At the r2SCAN with HSE06 band edges level, Re substituting for Sn in inverse spinel zinc orthostannate (space group #91) (each chemical potential set to the energy per atom of the pure element) (remark: not checked against measurements) shows an E_form (EF at midgap) of 0.27 eV and a most stable charge state with the Fermi level at midgap of 2 e.

At the rev-vdW-DF2 with HSE06 band edges level, Pt on In's site in InAl3As4 (space group P-43m) (an ordered alloy, with the pure elements as reservoirs) (remark: not checked against measurements) shows an E_form (EF at midgap) of 1.84 eV and a most stable charge state with the Fermi level at midgap of 0.00 e.

At the HSE level, Er on Ga's site in Ga3AlP4 (space group P-43m) (an ordered alloy, with the pure elements as reservoirs) (remark: the guest's 4f shell is frozen; not checked against measurements) shows an E_form (EF at midgap) of -0.19 eV, a most stable charge state with the Fermi level at midgap of 0.00 e and a formation energy (charge 0, Fermi level at VBM) of -0.19 eV.

At the HSE level, a Rh(Cd) center in CdTe (with the pure elements as reservoirs) (remark: a hybrid suits this metal reservoir poorly; not checked against measurements) shows an E_form (EF at midgap) of 1.56 eV, a most stable charge state with the Fermi level at midgap of 0.00 e, a formation energy (charge +1, Fermi level at VBM) of 1.53 eV, a formation energy (charge 0, Fermi level at VBM) of 1.56 eV and a formation energy (charge -1, Fermi level at VBM) of 2.78 eV.

According to r2SCAN with HSE06 band edges, Sc on Ta's site in ferroelectric LiTaO3 (space group R3c) (with the pure elements as reservoirs) (remark: not checked against measurements) has an E_form (EF at midgap) of 1.17 eV and a most stable charge state with the Fermi level at midgap of -2 e.

At the HSE level, Mn on Cd's site in wurtzite CdS (space group P63mc) (with the pure elements as reservoirs) (remark: a hybrid suits this metal reservoir poorly; not checked against measurements) shows an E_form (EF at midgap) of -1.38 eV, a most stable charge state with the Fermi level at midgap of 0.00 e and a formation energy (charge 0, Fermi level at VBM) of -1.38 eV.

According to HSE, a Si(Se) center in triclinic Ge4SeS3 (space group P-1) (an ordered alloy, with the pure elements as reservoirs) (remark: not checked against measurements) has an E_form (EF at midgap) of 2.31 eV, a most stable charge state with the Fermi level at midgap of -2 e, a formation energy (charge +4, Fermi level at VBM) of 1.63 eV, a formation energy (charge +2, Fermi level at VBM) of 1.90 eV, a formation energy (charge +1, Fermi level at VBM) of 2.23 eV and a formation energy (charge 0, Fermi level at VBM) of 2.62 eV.

At the HSE level, a Cl(i) center in orthorhombic Sb2Se3 (space group Pnma) (with the pure elements as reservoirs) (remark: a lower state may be missing; the guest may have taken a host atom's site; not checked against measurements) shows an E_form (EF at midgap) of 0.23 eV, a most stable charge state with the Fermi level at midgap of 1 e, a formation energy (charge +3, Fermi level at VBM) of -1.25 eV and a formation energy (charge +1, Fermi level at VBM) of -0.49 eV.